## Fe3NiP8 (#10)
DFT (r2SCAN) results
N_3d(E_F) of Fe in states/(eV·Fe atom): 0.26
N_3d(E_F) of Ni in states/(eV·Ni atom): 0.099
N_3p(E_F) of P in states/(eV·P atom): 0.071

## MnGe2 (#12)
DFT (r2SCAN) results
N_3d(E_F) of Mn in states/(eV·Mn atom): 0.76
N_4s(E_F) of Ge in states/(eV·Ge atom): 0.040
N_4p(E_F) of Ge in states/(eV·Ge atom): 0.32

## PrB6 (Pm-3m)
DFT (r2SCAN) results
N_5d(E_F) of Pr in states/(eV·Pr atom): 0.34
N_2p(E_F) of B in states/(eV·B atom): 0.056

## Mg4RhIrSi2 (#187)
DFT (r2SCAN) results
N_4d(E_F) of Rh in states/(eV·Rh atom): 0.24
N_5d(E_F) of Ir in states/(eV·Ir atom): 0.23
N_3p(E_F) of Si in states/(eV·Si atom): 0.30

## Hf3SnB (Cmcm)
DFT (r2SCAN) results
N_5d(E_F) of Hf in states/(eV·Hf atom): 0.62
N_5s(E_F) of Sn in states/(eV·Sn atom): 0.011
N_5p(E_F) of Sn in states/(eV·Sn atom): 0.15
N_2p(E_F) of B in states/(eV·B atom): 0.12

## FePd5As (#123)
DFT (r2SCAN) results
N_3d(E_F) of Fe in states/(eV·Fe atom): 0.78
N_4d(E_F) of Pd in states/(eV·Pd atom): 0.11
N_4s(E_F) of As in states/(eV·As atom): 0.025
N_4p(E_F) of As in states/(eV·As atom): 0.19

## YZrRu2 (#123)
DFT (r2SCAN) results
N_4d(E_F) of Y in states/(eV·Y atom): 0.26
N_4d(E_F) of Zr in states/(eV·Zr atom): 0.24
N_4d(E_F) of Ru in states/(eV·Ru atom): 0.31

## Cu2Au6Zn (C2/m)
DFT (r2SCAN) results
N_3d(E_F) of Cu in states/(eV·Cu atom): 0.10
N_5d(E_F) of Au in states/(eV·Au atom): 0.069
N_3d(E_F) of Zn in states/(eV·Zn atom): 0.005

## Nb5Si (#65)
DFT (r2SCAN) results
N_4d(E_F) of Nb in states/(eV·Nb atom): 0.70
N_3p(E_F) of Si in states/(eV·Si atom): 0.30

## Pd6InO8 (#225)
DFT (r2SCAN) results
N_4d(E_F) of Pd in states/(eV·Pd atom): 0.75
N_5s(E_F) of In in states/(eV·In atom): 0.00
N_5p(E_F) of In in states/(eV·In atom): 0.011
N_2p(E_F) of O in states/(eV·O atom): 0.17

## K3Zn2F9 (#164)
DFT (r2SCAN) results
N_3d(E_F) of Zn in states/(eV·Zn atom): 0.41
N_2p(E_F) of F in states/(eV·F atom): 0.45

## CoGa2IrO8 (#65)
r²SCAN+U results
N_3d(E_F) of Co in states/(eV·Co atom): 0.058
N_4s(E_F) of Ga in states/(eV·Ga atom): 0.002
N_4p(E_F) of Ga in states/(eV·Ga atom): 0.017
N_5d(E_F) of Ir in states/(eV·Ir atom): 1.22
N_2p(E_F) of O in states/(eV·O atom): 0.22

## Hf6Co5Ru (Immm)
DFT (r2SCAN) results
N_5d(E_F) of Hf in states/(eV·Hf atom): 0.49
N_3d(E_F) of Co in states/(eV·Co atom): 0.17
N_4d(E_F) of Ru in states/(eV·Ru atom): 0.17

## LaMgCu2 (#166)
DFT (r2SCAN) results
N_5d(E_F) of La in states/(eV·La atom): 1.52
N_4f(E_F) of La in states/(eV·La atom): 0.12
N_3d(E_F) of Cu in states/(eV·Cu atom): 0.086

## TaN (#189)
DFT (r2SCAN) results
N_5d(E_F) of Ta in states/(eV·Ta atom): 0.13
N_2p(E_F) of N in states/(eV·N atom): 0.021

## Ni15AlSb4 (P4/mmm)
DFT (r2SCAN) results
N_3d(E_F) of Ni in states/(eV·Ni atom): 0.69
N_3p(E_F) of Al in states/(eV·Al atom): 0.10
N_5s(E_F) of Sb in states/(eV·Sb atom): 0.019
N_5p(E_F) of Sb in states/(eV·Sb atom): 0.46

## Mg3CuGa2 (#62)
DFT (r2SCAN) results
N_3d(E_F) of Cu in states/(eV·Cu atom): 0.075
N_4s(E_F) of Ga in states/(eV·Ga atom): 0.051
N_4p(E_F) of Ga in states/(eV·Ga atom): 0.52

## Tl2URu3O12 (#1)
DFT (r2SCAN) results
N_6s(E_F) of Tl in states/(eV·Tl atom): 0.042
N_6p(E_F) of Tl in states/(eV·Tl atom): 0.035
N_6d(E_F) of U in states/(eV·U atom): 0.018
N_5f(E_F) of U in states/(eV·U atom): 0.075
N_4d(E_F) of Ru in states/(eV·Ru atom): 0.41
N_2p(E_F) of O in states/(eV·O atom): 0.11

## NaZr2AsTe2 (#166)
r²SCAN+rVV10 results
N_4d(E_F) of Zr in states/(eV·Zr atom): 0.65
N_4s(E_F) of As in states/(eV·As atom): 0.001
N_4p(E_F) of As in states/(eV·As atom): 0.083
N_5s(E_F) of Te in states/(eV·Te atom): 0.003
N_5p(E_F) of Te in states/(eV·Te atom): 0.17

## K4ThPu3S8 (R-3m)
r²SCAN+rVV10 results
N_6d(E_F) of Th in states/(eV·Th atom): 0.17
N_5f(E_F) of Th in states/(eV·Th atom): 0.14
N_6d(E_F) of Pu in states/(eV·Pu atom): 0.23
N_5f(E_F) of Pu in states/(eV·Pu atom): 2.59
N_3p(E_F) of S in states/(eV·S atom): 0.026

## NaEu2Te3 (#15)
r²SCAN+rVV10 results
N_5d(E_F) of Eu in states/(eV·Eu atom): 0.085
N_4f(E_F) of Eu in states/(eV·Eu atom): 2.47
N_5s(E_F) of Te in states/(eV·Te atom): 0.005
N_5p(E_F) of Te in states/(eV·Te atom): 0.32

## RhPd3Sn4 (#6)
DFT (r2SCAN) results
N_4d(E_F) of Rh in states/(eV·Rh atom): 0.36
N_4d(E_F) of Pd in states/(eV·Pd atom): 0.14
N_5s(E_F) of Sn in states/(eV·Sn atom): 0.057
N_5p(E_F) of Sn in states/(eV·Sn atom): 0.23

## Hf2TaIn (#123)
DFT (r2SCAN) results
N_5d(E_F) of Hf in states/(eV·Hf atom): 0.72
N_5d(E_F) of Ta in states/(eV·Ta atom): 1.16
N_5s(E_F) of In in states/(eV·In atom): 0.014
N_5p(E_F) of In in states/(eV·In atom): 0.37

## Y6IrSe5 (#12)
DFT (r2SCAN) results
N_4d(E_F) of Y in states/(eV·Y atom): 0.88
N_5d(E_F) of Ir in states/(eV·Ir atom): 0.19
N_4p(E_F) of Se in states/(eV·Se atom): 0.083